How well do first-principles methods describe Pd2Al (Pnma)?

Density: calculated: rev-vdW-DF2 9.18 g/cm³; DFT (r2SCAN) 9.26 g/cm³; DFT-PBE 8.998 g/cm³ | measured: 9.339 g/cm³ (X-ray)